Computed values

| Crystal | Space group | System | Theory | Remark | Result |
|---|---|---|---|---|---|
| Sr2HfSbO6 | P21/c | - | SCAN | - | electronic DOS in a window of about ±0.4 eV centered on the Fermi energy 0.194 states/eV per atom |
| Zr2OsCo | R-3m | +3% biaxial strain in the (110) plane | HISS | not the ground state | electronic DOS in a window of about ±0.4 eV centered on the Fermi energy 0.382 states/eV per atom; highest spin moment of any atom 1.877 μ_B |